Computed values

With r²SCAN, we obtain for interstitial He in Y2Pt5Ga4 [P-3m1] (remark: in a cell of 33 atoms) a binding energy of one added He atom of -1.06 eV and a volume that one added He atom takes up of 2.9 Å³.
Calculations on the (001) surface of UVO3(AsO4)(SeO4) [P-1, no. 2] (atoms: as cut) with r2SCAN+rVV10 yield a semilocal ionisation energy of 8.36 eV and a semilocal electron affinity of 6.42 eV.
Calculations on the (0001) surface of Ca2Y3Ge3 [P63/mcm, no. 193] with r²SCAN yield a work function of 2.5 eV.
Calculations on the (102) surface of TiS3 [P21/m] with r2SCAN+rVV10 yield a surface energy of 0.3 J/m².
Calculations on the (001) surface of Mn2Cu2Sn3 [Pnma, no. 62] with RPBE (remark: on (001), next to Mn) yield a transition-state energy for splitting H2 in RPBE of 0.10 eV.
With r²SCAN, we obtain for Hf4AsN4Te [P-6m2] a density of 10.27 g/cm³, a cohesive energy of 6.56 eV/atom and a states at Fermi level of 0.16 per eV per atom.
Calculations on Ta2NbO7F [Cmmm] with r²SCAN yield a net moment of 0.0 μB per atom.
Calculations on a neutral Se vacancy in Rb2Pd3Se4 [Fmmm] with r²SCAN yield a change of the net moment by a vacancy of 0.00 μB.
With r2SCAN+U, we obtain for ThPa3NbV4Si3O28 [P1, no. 1] a shear modulus of 24 GPa and a Young's modulus of 65 GPa.
Calculations on Na3PO3S [R3c, no. 161] with r²SCAN yield a bulk modulus of 43 GPa.
Calculations on TiVAl2 [I4/mmm, no. 139] with GGA-PBEsol yield a density of 4.29 g/cm³, an energy above competing phases of 30 meV/atom and a states at Fermi level of 0.73 per eV per atom.
With r²SCAN, we obtain for Cd2GeSiP4 [I-4, no. 82] a net moment of 0.0 μB per atom.